First-principles data

Crystal  Space group  System  Theory  Remark  Result
cubic Y2O3  Ia-3  Ti substituting for Y (site 2 of 2), 1 in 16  PBEsol  doubtful: it includes the strain energy of another functional's geometry  substitution energy E_sub 2.56 eV
PbGe11  P3m1  neutral Ge vacancy (site 3 of 11), 48-atom cell, Ge-rich  PET-OMat-S (machine-learned potential)  -  E_form 0.08 eV